r²SCAN+rVV10 predicts that Cu3NbTe4 (space group P-42m) (remark: the crystal is unstable) has a −ΔE$_{rxn}$ for O$_{2}$ uptake of 7.54 eV per molecule.